DFT (PBEsol) predicts that ZrO₂:(Ga,Nb) in the polar Pca2₁ phase, on 6.25% and 6.25% of cation sites respectively (cell relaxed to zero stress, single Zr₂₈Ga₂Nb₂O₆₄ SQS, all units switched together via the tetragonal structure) (remark: the same calculation in r2SCAN+rVV10 missed its lab check; real films switch at far lower fields) has an intrinsic coercive field from the path's steepest slope (forward) of 5.3 MV/cm and an intrinsic coercive field from the path's steepest slope (backward) of 6.2 MV/cm.
r2SCAN meta-GGA gives polar orthorhombic (Pca21) HfO₂ with Ba on 3.12% of the cation sites and compensating vacancies on 1.56% of the O sites ((111) epitaxial film, biaxial strain of 0%, alloy modelled by one Hf₃₁BaO₆₃ SQS, spatially uniform switching via a tetragonal structure) (remark: the same calculation in r2SCAN+rVV10 missed its lab check; the tetragonal structure is distorted; real films switch at far lower fields) an intrinsic coercive field from the path's steepest slope (forward) of 19.0 MV/cm and an intrinsic coercive field from the path's steepest slope (backward) of 7.3 MV/cm.
r2SCAN meta-GGA predicts that Si-doped polar orthorhombic Hf₀.₅Zr₀.₅O₂ (Pca2₁) with Si on 6.25% of cation sites ((111)-oriented film at 0% epitaxial strain, biaxial, one Hf₁₅Zr₁₅Si₂O₆₄ special quasirandom structure, uniform switching through the Pbcm phase, oxygen ions passing through the cation planes) (remark: the same calculation in r2SCAN+rVV10 missed its lab check; real films switch at far lower fields) has an intrinsic coercive field from the path's steepest slope (forward) of 19.4 MV/cm and an intrinsic coercive field from the path's steepest slope (backward) of 19.8 MV/cm.
DFT (PBEsol) gives polar orthorhombic (Pca21) ZrO₂ with Sr on 3.12% of the cation sites and compensating vacancies on 1.56% of the O sites ((111) epitaxial film, biaxial strain of +1%, alloy modelled by one Zr₃₁SrO₆₃ SQS, spatially uniform switching via a tetragonal structure) (remark: the same calculation in r2SCAN+rVV10 missed its lab check; real films switch at far lower fields) an intrinsic coercive field from the path's steepest slope (forward) of 7.6 MV/cm and an intrinsic coercive field from the path's steepest slope (backward) of 4.0 MV/cm.
r2SCAN+rVV10 predicts that polar orthorhombic (Pca21) HfO2 with Si on 3.12% of the cation sites (stress-free, one quasi-random Hf31SiO64 cell, uniform polarization reversal with oxygen crossing the cation planes, through Pbcm) (remark: this method missed its lab check; real films switch at far lower fields) has an intrinsic coercive field from the path's steepest slope (forward) of 19.8 MV/cm and an intrinsic coercive field from the path's steepest slope (backward) of 19.7 MV/cm.
DFT-LDA predicts that polar orthorhombic (Pca21) ZrO2 with Y on 6.25% of the cation sites and compensating vacancies on 1.56% of the O sites ((111) film at +2% biaxial strain, one quasi-random Zr30Y2O63 cell, uniform polarization reversal through the tetragonal structure) (remark: the same calculation in r2SCAN+rVV10 missed its lab check; the tetragonal structure is distorted; real films switch at far lower fields) has an intrinsic coercive field from the path's steepest slope (forward) of 7.2 MV/cm and an intrinsic coercive field from the path's steepest slope (backward) of 5.7 MV/cm.
r2SCAN+rVV10 predicts that Gd,Ge-codoped polar orthorhombic (Pca2_1) ZrO₂ with Gd on 6.25% and Ge on 3.12% of the cation sites and compensating vacancies on 1.56% of the O sites (cell relaxed to zero stress, single Zr₂₉Gd₂GeO₆₃ SQS, all units switched together via the tetragonal structure) (remark: this method missed its lab check; probably an upper bound; real films switch at far lower fields) has an intrinsic coercive field from the path's steepest slope (forward) of 9.1 MV/cm and an intrinsic coercive field from the path's steepest slope (backward) of 6.2 MV/cm.
r2SCAN meta-GGA gives polar orthorhombic HfO₂ (space group Pca2_1) with 6.25% of the cations replaced by Y and 3.12% of the anions replaced by F (fully relaxed at zero stress, one Hf₃₀Y₂O₆₂F₂ special quasirandom structure, uniform switching path that exchanges the polar and spacer layers) (remark: the same calculation in r2SCAN+rVV10 missed its lab check; another path to the same state is lower; real films switch at far lower fields) an intrinsic coercive field from the path's steepest slope (forward) of 18.0 MV/cm and an intrinsic coercive field from the path's steepest slope (backward) of 9.8 MV/cm.
DFT (PBEsol) predicts that Ce-doped polar orthorhombic Hf₀.₅Zr₀.₅O₂ (Pca2₁) with Ce on 12.5% of cation sites (stress-free, single Hf₁₄Zr₁₄Ce₄O₆₄ special quasirandom structure, collective polarization reversal through the Pbcm intermediate with oxygen crossing the cation planes) (remark: the same calculation in r2SCAN+rVV10 missed its lab check; real films switch at far lower fields) has an intrinsic coercive field from the path's steepest slope (forward) of 15.0 MV/cm and an intrinsic coercive field from the path's steepest slope (backward) of 15.0 MV/cm.
DFT (PBEsol) gives polar orthorhombic HfO₂ (space group Pca2_1) with 3.12% of the cations replaced by La and 1.56% of the anions replaced by F (fully relaxed at zero stress, one Hf₃₁LaO₆₃F special quasirandom structure, uniform switching path that exchanges the polar and spacer layers) (remark: the same calculation in r2SCAN+rVV10 missed its lab check; real films switch at far lower fields) an intrinsic coercive field from the path's steepest slope (forward) of 15.5 MV/cm and an intrinsic coercive field from the path's steepest slope (backward) of 14.1 MV/cm.
r2SCAN meta-GGA gives wurtzite AlN with Y on 16.7% of the cation sites, with the dopants filling adjacent basal planes in turn (stress-free, Al40Y8N48 cell, uniform polarization reversal through the layered hexagonal structure) (remark: the same calculation in r2SCAN+rVV10 missed its lab check; real films switch at far lower fields) an intrinsic coercive field from the path's steepest slope (forward) of 30.8 MV/cm and an intrinsic coercive field from the path's steepest slope (backward) of 30.8 MV/cm.
DFT-LDA gives wurtzite AlN doped with 8.33% Sc on the cation sites (film orientation (0001), biaxial strain +1%, one Al₄₄Sc₄N₄₈ SQS, switching path: uniform, via layered hexagonal) (remark: the same calculation in r2SCAN+rVV10 missed its lab check; real films switch at far lower fields) an intrinsic coercive field from the path's steepest slope (forward) of 27.5 MV/cm and an intrinsic coercive field from the path's steepest slope (backward) of 27.7 MV/cm.
DFT (PBEsol) gives polar orthorhombic (Pca21) ZrO₂ with Gd on 6.25% of the cation sites and compensating vacancies on 1.56% of the O sites (stress-free, single Zr₃₀Gd₂O₆₃ special quasirandom structure, collective polarization reversal through the Pbcm intermediate with oxygen crossing the cation planes) (remark: the same calculation in r2SCAN+rVV10 missed its lab check; real films switch at far lower fields) an intrinsic coercive field from the path's steepest slope (forward) of 16.0 MV/cm and an intrinsic coercive field from the path's steepest slope (backward) of 14.6 MV/cm.
DFT (PBEsol) gives polar orthorhombic (Pca21) ZrO₂ with Gd on 6.25% of the cation sites and compensating vacancies on 1.56% of the O sites ((111) epitaxial film, biaxial strain of +1%, alloy modelled by one Zr₃₀Gd₂O₆₃ SQS, spatially uniform switching via a tetragonal structure) (remark: the same calculation in r2SCAN+rVV10 missed its lab check; the tetragonal structure is distorted; real films switch at far lower fields) an intrinsic coercive field from the path's steepest slope (forward) of 7.6 MV/cm and an intrinsic coercive field from the path's steepest slope (backward) of 5.4 MV/cm.
DFT-LDA gives Pca2_1 ZrO₂:Si with 3.12% Si on the cation sublattice and 3.12% uncompensated O vacancies on the O sublattice (stress-free, single Zr₃₁SiO₆₂ special quasirandom structure, collective polarization reversal through the Pbcm intermediate with oxygen crossing the cation planes) (remark: the same calculation in r2SCAN+rVV10 missed its lab check; real films switch at far lower fields) an intrinsic coercive field from the path's steepest slope (forward) of 14.0 MV/cm and an intrinsic coercive field from the path's steepest slope (backward) of 14.7 MV/cm.
r2SCAN+rVV10 gives Pca2_1 HfO₂:Sn with 6.25% Sn on the cation sublattice and 1.56% uncompensated O vacancies on the O sublattice (stress-free, single Hf₃₀Sn₂O₆₃ special quasirandom structure, collective polarization reversal through the Pbcm intermediate with oxygen crossing the cation planes) (remark: this method missed its lab check; real films switch at far lower fields) an intrinsic coercive field from the path's steepest slope (forward) of 15.8 MV/cm and an intrinsic coercive field from the path's steepest slope (backward) of 16.5 MV/cm.
r2SCAN meta-GGA gives Ti-doped polar orthorhombic HfO₂ (Pca2₁) with Ti on 6.25% of cation sites ((001)-oriented film at -1% epitaxial strain, biaxial, one Hf₃₀Ti₂O₆₄ special quasirandom structure, uniform switching through the Pbcm phase, oxygen ions passing through the cation planes) (remark: the same calculation in r2SCAN+rVV10 missed its lab check; real films switch at far lower fields) an intrinsic coercive field from the path's steepest slope (forward) of 18.3 MV/cm and an intrinsic coercive field from the path's steepest slope (backward) of 18.3 MV/cm.
DFT (PBEsol) gives polar orthorhombic (Pca21) Hf0.5Zr0.5O2 (stress-free, one quasi-random Hf16Zr16O64 cell, uniform polarization reversal with the polar and spacer layers swapping roles) (remark: the same calculation in r2SCAN+rVV10 missed its lab check; another path to the same state is lower; real films switch at far lower fields) an intrinsic coercive field from the path's steepest slope (forward) of 16.8 MV/cm and an intrinsic coercive field from the path's steepest slope (backward) of 16.9 MV/cm.
r2SCAN+rVV10 predicts that wurtzite GaN alloyed with Zn and Nb at 33.3% and 16.7% of the cation sites, respectively (stress-free, single Ga₂₄Zn₁₆Nb₈N₄₈ special quasirandom structure, collective polarization reversal through the hexagonal-BN-like intermediate) (remark: this method missed its lab check; real films switch at far lower fields) has an intrinsic coercive field from the path's steepest slope (forward) of 18.0 MV/cm and an intrinsic coercive field from the path's steepest slope (backward) of 21.7 MV/cm.
DFT-LDA predicts that polar orthorhombic (Pca21) Hf0.5Zr0.5O2 with Te on 12.5% of the cation sites (stress-free, one quasi-random Hf14Zr14Te4O64 cell, uniform polarization reversal with oxygen crossing the cation planes, through Pbcm) (remark: the same calculation in r2SCAN+rVV10 missed its lab check; real films switch at far lower fields) has an intrinsic coercive field from the path's steepest slope (forward) of 18.4 MV/cm and an intrinsic coercive field from the path's steepest slope (backward) of 18.8 MV/cm.
r2SCAN meta-GGA predicts that HfO₂:(La,Nb) in the polar Pca2₁ phase, on 6.25% and 6.25% of cation sites respectively (cell relaxed to zero stress, single Hf₂₈La₂Nb₂O₆₄ SQS, all units switched together via the tetragonal structure) (remark: the same calculation in r2SCAN+rVV10 missed its lab check; the tetragonal structure is distorted; real films switch at far lower fields) has an intrinsic coercive field from the path's steepest slope (forward) of 14.1 MV/cm and an intrinsic coercive field from the path's steepest slope (backward) of 14.3 MV/cm.
r2SCAN meta-GGA gives wurtzite GaN doped with 33.3% Sc on the cation sites (film orientation (0001), biaxial strain +1%, one Ga₃₂Sc₁₆N₄₈ SQS, switching path: uniform, via layered hexagonal) (remark: the same calculation in r2SCAN+rVV10 missed its lab check; real films switch at far lower fields) an intrinsic coercive field from the path's steepest slope (forward) of 22.4 MV/cm and an intrinsic coercive field from the path's steepest slope (backward) of 22.5 MV/cm.
r2SCAN+rVV10 predicts that polar orthorhombic (Pca21) Hf0.5Zr0.5O2 with Sc on 6.25% of the cation sites and compensating vacancies on 1.56% of the O sites ((001) film at +1% biaxial strain, one quasi-random Hf15Zr15Sc2O63 cell, uniform polarization reversal with the polar and spacer layers swapping roles) (remark: this method missed its lab check; real films switch at far lower fields) has an intrinsic coercive field from the path's steepest slope (forward) of 23.7 MV/cm and an intrinsic coercive field from the path's steepest slope (backward) of 29.5 MV/cm.
r2SCAN meta-GGA gives polar orthorhombic (Pca21) HfO₂ with Mg on 3.12% of the cation sites and compensating vacancies on 1.56% of the O sites ((111) epitaxial film, biaxial strain of -3%, alloy modelled by one Hf₃₁MgO₆₃ SQS, spatially uniform switching via a tetragonal structure) (remark: the same calculation in r2SCAN+rVV10 missed its lab check; real films switch at far lower fields) an intrinsic coercive field from the path's steepest slope (forward) of 12.4 MV/cm and an intrinsic coercive field from the path's steepest slope (backward) of 6.9 MV/cm.